We ran r2SCAN+rVV10 on tetragonal CaGeN₂ (110) with a monoclinic lutetium niobate (010) overlayer and found that its work of interfacial separation is 1.23 J/m², its shortest nearest-neighbor distance across the interface is 2.12 Å and its interfacial dipole is 0.954 eV.
We ran r2SCAN+rVV10 on monoclinic Ni₃Sn₄ (001) with a tetragonal Sr₂Nb₅O₉ (001) overlayer and found that its work of interfacial separation is 1.20 J/m², its shortest nearest-neighbor distance across the interface is 3.41 Å and its work function of Sr₂Nb₅O₉ minus that of Ni₃Sn₄ is -2.57 eV.
When cubic aluminum antimonide (110) with an orthorhombic nickel diantimonide (101) overlayer is calculated with r2SCAN+rVV10 (remark: this method failed a lab check: work of separation), the work of interfacial separation is 0.970 J/m².
When cubic carbon (110) with a rhombohedral boron subphosphide (10-11) overlayer is calculated with r2SCAN+rVV10, the work of interfacial separation is 4.01 J/m² and the shortest nearest-neighbor distance across the interface is 1.64 Å.
We ran r2SCAN+rVV10 on tetragonal CuBSe₂ (110) with a hexagonal cadmium sulfide (11-20) overlayer and found that its work of interfacial separation is 0.273 J/m², its shortest nearest-neighbor distance across the interface is 1.89 Å and its interfacial dipole is 0.0904 eV.
We ran r2SCAN+rVV10 on Cmc21 Bi2SiO5(110) on Cmc21 Bi2GeO5(110) and found that its work of interfacial separation is 1.76 J/m², its shortest nearest-neighbor distance across the interface is 2.16 Å and its interfacial dipole is -0.126 eV.
When tetragonal zirconia (100) with a cubic zinc sulfide (100) overlayer is calculated with r2SCAN+rVV10, the work of interfacial separation is 1.21 J/m², the shortest nearest-neighbor distance across the interface is 1.94 Å and the interfacial dipole is 1.30 eV.
We ran r2SCAN+rVV10 on cubic copper(I) iodide (110) with a monoclinic CuAl (001) overlayer (remark: this method failed a lab check: work of separation) and found that its work of interfacial separation is 1.23 J/m².
When Ir(001) on Nb2O5(110) (B-type pentoxide structure) is calculated with r2SCAN+rVV10 (remark: this method failed a lab check: a work of adhesion's change between two substrates), the work of separation (WoS) is 1.39 J/m², the W_adh (upper limit 2 × metal surface energy) is 1.39 J/m² and the contact angle θ is 128 deg.
We ran r2SCAN+rVV10 on Fm-3m Li3Sb(100) on Fm-3m MgO(100) and found that its work of interfacial separation is 0.777 J/m², its shortest nearest-neighbor distance across the interface is 1.93 Å and its interfacial dipole is 0.660 eV.
We ran r2SCAN+rVV10 on tetragonal tin dioxide (100) with a cubic lanthanum bismuthide (100) overlayer, fit 2 (remark: this method failed a lab check: work of separation) and found that its work of interfacial separation is 1.63 J/m².
When Rh(001) on MgCO3(10−14) (calcite structure) is calculated with r2SCAN+rVV10 (remark: this method failed a lab check: a work of adhesion's change between two substrates), the work of separation (WoS) is 0.830 J/m², the W_adh (upper limit 2 × metal surface energy) is 0.830 J/m² and the contact angle θ is 137 deg.
When cubic VIr₃ (100) with a cubic lithium (100) overlayer is calculated with r2SCAN+rVV10, the work of interfacial separation is 3.42 J/m², the shortest nearest-neighbor distance across the interface is 2.56 Å and the work function of Li minus that of VIr₃ is -2.13 eV.
When cubic neodymium antimonide (100) with a hexagonal tungsten mononitride (10-10) overlayer is calculated with r2SCAN+rVV10, the work of interfacial separation is 1.03 J/m², the shortest nearest-neighbor distance across the interface is 2.63 Å and the work function of WN minus that of NdSb is 1.06 eV.
When Fm-3m Al(100) on R-3m CuGaO2(01-12) is calculated with r2SCAN+rVV10 (remark: this method failed a lab check: work of separation), the work of interfacial separation is 1.30 J/m².
When orthorhombic La₃TaO₇ (001) with a tetragonal iridium oxide (100) overlayer is calculated with r2SCAN+rVV10 (remark: this method failed a lab check: work of separation), the work of interfacial separation is 1.91 J/m².
When monoclinic indium tantalate (010) with a rhombohedral gallium fluoride (01-12) overlayer is calculated with r2SCAN+rVV10, the work of interfacial separation is 1.12 J/m², the shortest nearest-neighbor distance across the interface is 1.96 Å and the interfacial dipole is 2.64 eV.
When tetragonal KAgO (101) with a cubic potassium selenide (111) overlayer is calculated with r2SCAN+rVV10, the work of interfacial separation is 0.466 J/m², the shortest nearest-neighbor distance across the interface is 2.58 Å and the interfacial dipole is 0.440 eV.
We ran r2SCAN+rVV10 on tetragonal Cu₂CdSnTe₄ (001) with a cubic sodium iodide (100) overlayer and found that its work of interfacial separation is 0.320 J/m², its shortest nearest-neighbor distance across the interface is 2.82 Å and its interfacial dipole is -0.575 eV.
We ran r2SCAN+rVV10 on orthorhombic AlInN₂ (010) [wurtzite (10-10)] with a cubic lutetium monosulfide (100) overlayer (remark: this method failed a lab check: work of separation) and found that its work of interfacial separation is 2.19 J/m².
We ran r2SCAN+rVV10 on tetragonal Nb₅Se₄ (110) with a cubic niobium nitride (100) overlayer and found that its work of interfacial separation is 1.26 J/m², its shortest nearest-neighbor distance across the interface is 2.14 Å and its work function of NbN minus that of Nb₅Se₄ is -0.579 eV.
When orthorhombic trinickel boride (011) with a cubic lanthanum monosulfide (100) overlayer, fit 2 is calculated with r2SCAN+rVV10, the work of interfacial separation is 2.80 J/m², the shortest nearest-neighbor distance across the interface is 2.18 Å and the work function of LaS minus that of Ni₃B is -2.87 eV.
We ran r2SCAN+rVV10 on rhombohedral potassium lutetium sulfide (10-14) with a rhombohedral RbLuO₂ (10-14) overlayer, fit 3 and found that its work of interfacial separation is 0.760 J/m², its shortest nearest-neighbor distance across the interface is 2.11 Å and its interfacial dipole is -1.52 eV.
When tetragonal zinc silicon arsenide (100) with a cubic lithium bromide (100) overlayer is calculated with r2SCAN+rVV10, the work of interfacial separation is 0.257 J/m², the shortest nearest-neighbor distance across the interface is 2.65 Å and the interfacial dipole is 0.243 eV.
We ran r2SCAN+rVV10 on cubic cobalt disilicide (110) with a rhombohedral LaCuO₃ (11-20) overlayer and found that its work of interfacial separation is 3.80 J/m², its shortest nearest-neighbor distance across the interface is 1.75 Å and its work function of LaCuO₃ minus that of CoSi₂ is 1.22 eV.
We ran r2SCAN+rVV10 on tetragonal praseodymium oxytelluride (103) with a cubic platinum (110) overlayer (remark: this method failed a lab check: work of separation) and found that its work of interfacial separation is 2.06 J/m².
We ran r2SCAN+rVV10 on rhombohedral barium hexafluorostannate (11-20) with an orthorhombic diniobium carbide (201) overlayer (remark: this method failed a lab check: work of separation) and found that its work of interfacial separation is 1.88 J/m².
We ran r2SCAN+rVV10 on tetragonal magnesium fluoride (101) with a hexagonal molybdenum disulfide (0001) overlayer and found that its work of interfacial separation is 0.290 J/m², its shortest nearest-neighbor distance across the interface is 2.98 Å and its interfacial dipole is -0.0647 eV.
We ran r2SCAN+rVV10 on cubic scandium fluoride (100) with a cubic titanium nitride (100) overlayer (remark: this method failed a lab check: work of separation) and found that its work of interfacial separation is 0.556 J/m².
When hexagonal CaAgAs (10-10) with a trigonal magnesium iodide (0001) overlayer is calculated with r2SCAN+rVV10, the work of interfacial separation is 0.344 J/m² and the shortest nearest-neighbor distance across the interface is 2.97 Å.
When trigonal Sm₂O₂Se (01-11) with a cubic sodium chloride (100) overlayer is calculated with r2SCAN+rVV10, the work of interfacial separation is 0.640 J/m², the shortest nearest-neighbor distance across the interface is 2.34 Å and the interfacial dipole is -0.856 eV.
When R-3m PtCoO2(01-12) on P63mc GaN(0001)B, fit 2 is calculated with r2SCAN+rVV10 (remark: this method failed a lab check: work of separation), the work of interfacial separation is 2.04 J/m².